First-principles data

At the SevenNet-l3i5+D3(BJ) (machine-learned potential) level, LiScO2 (space group R-3m) shows a C11 of 220.8 GPa, a C12 of 70.87 GPa, a C13 of 36.32 GPa, a C33 of 285.2 GPa and a C44 of -21.61 GPa.
According to PBEsol, Ca2NiGa3Al4 (space group P-4m2) (remark: doubtful: the cell is unstable against strain in DFT) has a C11 of 99.77 GPa, a C12 of 51.72 GPa, a C13 of 51.26 GPa, a C33 of 132.8 GPa and a C44 of -236.6 GPa.
At the SevenNet-0 (machine-learned potential) level, InHF2 (space group P63/mmc) shows a C11 of 23.66 GPa, a C12 of 20.81 GPa, a C13 of 23.15 GPa, a C33 of 31.87 GPa and a C44 of -1.86 GPa.
At the r2SCAN level, ZrGeSi4N8 (space group I-4) (remark: doubtful: the cell is unstable against strain in DFT) shows a C11 of 167.2 GPa, a C12 of 377.4 GPa, a C13 of 179.1 GPa, a C33 of 213.9 GPa and a C44 of 126.9 GPa.